Computed values

With r²SCAN, we obtain for the 119Sn Mössbauer parameters of SnRuMnCr (space group F-43m) an isomer shift against CaSnO3 or SnO2 (Sn) of 1.36 mm/s and a quadrupole splitting (Sn) of 0.00 mm/s.

Calculations on the 119Sn Mössbauer parameters of SnRb6Br8 (space group R-3) with r2SCAN+rVV10 yield an isomer shift against CaSnO3 or SnO2 (Sn) of 4.22 mm/s, a quadrupole splitting (Sn) of -0.06 mm/s, a field gradient Vzz (Sn) of 0.68 ×10²¹ V/m² and a field gradient's asymmetry (Sn) of 0.00.